{"formula": "isolated neutral B–Sr atom pair", "case": "lowest electronic state found, spin-unrestricted", "xc": "scalar-relativistic r²SCAN", "total spin squared ⟨S²⟩ at an interatomic distance of 0.4 Å": 0.75, "total spin squared ⟨S²⟩ at an interatomic distance of 0.45 Å": 0.75, "total spin squared ⟨S²⟩ at an interatomic distance of 0.5 Å": 0.75, "total spin squared ⟨S²⟩ at an interatomic distance of 0.6 Å": 0.76, "total spin squared ⟨S²⟩ at an interatomic distance of 0.7 Å": 0.76, "total spin squared ⟨S²⟩ at an interatomic distance of 0.8 Å": 0.76}
{"formula": "isolated neutral P–Zr atom pair", "case": "lowest electronic state found, spin-unrestricted", "xc": "scalar-relativistic r²SCAN", "total spin squared ⟨S²⟩ at an interatomic distance of 0.5 Å": 0.75, "total spin squared ⟨S²⟩ at an interatomic distance of 0.6 Å": 0.75, "total spin squared ⟨S²⟩ at an interatomic distance of 0.7 Å": 0.75, "total spin squared ⟨S²⟩ at an interatomic distance of 0.8 Å": 0.75, "total spin squared ⟨S²⟩ at an interatomic distance of 0.9 Å": 0.75, "total spin squared ⟨S²⟩ at an interatomic distance of 1 Å": 3.75}
{"formula": "isolated neutral P–Re atom pair", "case": "lowest electronic state found, spin-unrestricted", "xc": "scalar-relativistic r²SCAN", "total spin squared ⟨S²⟩ at an interatomic distance of 0.25 Å": 0.00, "total spin squared ⟨S²⟩ at an interatomic distance of 0.3 Å": 2.01, "total spin squared ⟨S²⟩ at an interatomic distance of 0.35 Å": 2.01, "total spin squared ⟨S²⟩ at an interatomic distance of 0.4 Å": 0.00, "total spin squared ⟨S²⟩ at an interatomic distance of 0.45 Å": 0.00, "total spin squared ⟨S²⟩ at an interatomic distance of 0.5 Å": 0.00}
{"formula": "isolated neutral Ni–Sn atom pair", "case": "lowest electronic state found, spin-unrestricted", "xc": "scalar-relativistic r²SCAN", "total spin squared ⟨S²⟩ at an interatomic distance of 0.3 Å": 0.00, "total spin squared ⟨S²⟩ at an interatomic distance of 0.35 Å": 2.01, "total spin squared ⟨S²⟩ at an interatomic distance of 0.4 Å": 0.00, "total spin squared ⟨S²⟩ at an interatomic distance of 0.45 Å": 2.01, "total spin squared ⟨S²⟩ at an interatomic distance of 0.5 Å": 2.01, "total spin squared ⟨S²⟩ at an interatomic distance of 0.6 Å": 2.01}